Simulation summary

## the reaction Ru(EtCp)(dmpd)* → Ru(CH3C(CH)CHC(CH2)CH3)(EtCp)* + H* on Ru(0001) precovered with 5.0 H per nm², 1.59 nm² cell, dmpd: 2,4-dimethylpentadienyl
harmonic transition-state theory on RPBE//rev-vdW-DF2 results
remark: the search may have missed a lower arrangement of the layer; any barrier to entering the layer is left out; may be too fast, as any rise to the separated fragments isn't counted
log10 of the reactive sticking coefficient at 300 °C, neglecting site blocking by the layer: -19.5

## elementary step MoO2Cl2* → MoOCl2* + O* on H-covered Mo(110) with 10.7 preadsorbed H atoms per nm², supercell area of 1.12 nm²
harmonic transition-state theory on rev-vdW-DF2 results
remark: this method missed its lab check on clean surfaces' barriers; the layer rearranges into a higher form than its reference, and a lower one may exist; may be too fast, as any rise to the separated fragments isn't counted
log10 of the reactive sticking coefficient at 300 °C, neglecting site blocking by the layer: 0.0